Simulation summary

compound & symmetry & case & functional & remark & result \\
\hline
tetragonal PbCO4 & I41md & - & MACE-MPA-0 (machine-learned potential) & without LO-TO splitting & highest zone-center phonon frequency 2421 cm-1 \\
AlB2-type titanium diboride & - & - & SCAN & - & density of states within about 0.2 eV of the Fermi level 0.126 states/eV per atom \\
monoclinic ordered Hf0.25Zr0.75Se2 & C2/m & +2.4% [100] uniaxial strain & r2SCAN & - & lattice constant a 16.66 Å; lattice constant b 3.839 Å; lattice constant c 12.27 Å; density 5.661 g/cm³; mean distance to the nearest neighbour 2.680 Å; shortest distance from Zr to its first shell of neighbours 2.669 Å \\
cubic cesium sodium selenide CsNaSe & F-43m & - & r2SCAN & - & formation energy -1.1 eV/atom \\